{"formula": "In2SeS", "sg": "R3m", "case": "2D form, 2 layers", "xc": "DFT-LDA", "remark": "doubtful", "VBM depth below vacuum [eV]": 5.69}
{"formula": "magnesium silicide", "case": "(111)-oriented slab, about 15 Å thick, with Be for the outermost Mg", "xc": "DFT-LDA", "VBM depth below vacuum [eV]": 4.90}